Calculated properties

Q: What does MACE-MPA-0+D3(BJ) (machine-learned potential) give for PbLaPSe (R3m, #160)?
A: The lowest Γ-point phonon frequency excluding acoustic modes (imaginary reported as negative) is 50.54 cm^-1.

Task: estimate the EAM (force field) result for Fe4CoPt3 (P4/mmm).
Answer: lowest Γ-point phonon frequency excluding acoustic modes (imaginary reported as negative) 55.42 cm^-1

Task: estimate the PET-MAD-S 1.6+D3(BJ) (machine-learned potential) result for Ga<sub>7</sub>P<sub>2</sub>As<sub>3</sub>Sb<sub>2</sub> (Cm, #8).
Answer: lowest Γ-point phonon frequency excluding acoustic modes (imaginary reported as negative) 48.08 cm^-1

Q: What does PET-MAD-S 1.6 (machine-learned potential) give for MgSn<sub>2</sub>As<sub>2</sub> (R-3m, #166)?
A: The lowest Γ-point phonon frequency excluding acoustic modes (imaginary reported as negative) is 62.73 cm^-1.

Q: What does SevenNet-0 (machine-learned potential) give for Ni<sub>9</sub>ZnP<sub>2</sub> (P4/mmm, #123)?
A: The lowest Γ-point phonon frequency excluding acoustic modes (imaginary reported as negative) is -87.39 cm^-1.

Q: What does PET-OMat-S (machine-learned potential) give for chromium(II) diphosphate (P2<sub>1</sub>/c, #14)?
A: The lowest Γ-point phonon frequency excluding acoustic modes (imaginary reported as negative) is 31.78 cm^-1.

Q: What does DFT-LDA give for gamma-zirconium monohydride (P4<sub>2</sub>/mmc, #131)?
A: The lowest Γ-point phonon frequency excluding acoustic modes (imaginary reported as negative) is 143.2 cm^-1.

Q: What does SevenNet-l3i5 (machine-learned potential) give for La<sub>4</sub>N<sub>2</sub>O<sub>3</sub> (C2/m, #12)?
A: The lowest Γ-point phonon frequency excluding acoustic modes (imaginary reported as negative) is 57.94 cm^-1.

Task: estimate the HSE06 hybrid DFT result for Sc<sub>2</sub>Rh<sub>4</sub>ZnAl (P4/mmm, #123).
Answer: lowest Γ-point phonon frequency excluding acoustic modes (imaginary reported as negative) 127.2 cm^-1

Task: estimate the PET-OMat-S (machine-learned potential) result for CsAg2TlSe2 (P-3m1).
Answer: lowest Γ-point phonon frequency excluding acoustic modes (imaginary reported as negative) 35.52 cm^-1

Q: What does DFT (PBEsol) give for RbZn4As3 (P4/mmm) (+1% biaxial strain in the (001) plane, other dimensions held) (remark: doubtful: differences from other cells or methods may come from unequal k-meshes, smearings or other settings)?
A: The lowest Γ-point phonon frequency excluding acoustic modes (imaginary reported as negative) is 19.73 cm^-1.

Task: estimate the DFT (PBEsol) result for ScInAl2N4 (P3m1) (-3% uniaxial strain along [0001], other dimensions held).
Answer: lowest Γ-point phonon frequency excluding acoustic modes (imaginary reported as negative) 85.57 cm^-1, average ε<sub>∞</sub> 5.860 and orientationally averaged refractive index in the long-wavelength limit 2.421